Computed values

[Co(C3H4N2)(H2O)5]³⁺(aq), octahedral, quintet, ligand bound by 1 ring N, protonated at ring N; ligand, in any protonation state: imidazole / B3LYP-D4/C-PCM with 12 explicit outer waters (remark: a ligand is largely a radical, so the oxidation state is only formal; a species may have a lower form) / mean bond length from Co to the ligand's ring N 2.152 Å / mean bond length from Co to water 2.127 Å / number of hydrogen bonds donated to the outer waters 11 / number of hydrogen bonds accepted from the outer waters 2
[Co(CH2N5)(H2O)5]⁺ cation in water, octahedral, quartet, ligand bound by 1 ring N; ligand, in any protonation state: 5-aminotetrazolate / B3LYP-D4/C-PCM with 12 explicit outer waters / mean bond length from Co to the ligand's ring N 2.098 Å / mean bond length from Co to water 2.152 Å / number of hydrogen bonds donated to the outer waters 9 / number of hydrogen bonds accepted from the outer waters 6